Simulation summary

When an O atom (in C4H10AlO; bonded to C and Al; accepting 2 H bonds from O) of the adsorbed product of the step O-H* + AlMe2(OiPr) → O-AlMe(OiPr)* + CH4 on a-SiO$_{2}$ with OH coverage of 4.1 nm⁻² (surface coverage 0.69 nm⁻²) is calculated with HSE06 ΔSCF on r2SCAN+rVV10 geometries (remark: its lab check passed, but had no case like this; one small patch, and a learned potential made the glass; the surface is metastable, as it has a lower form; the product may have lower forms), the O 1s binding energy (referenced to the vacuum level of the adsorbate-free surface, calibrated to one measured line) is 537.03 eV and the O 1s BE shift from the substrate signal is -1.14 eV.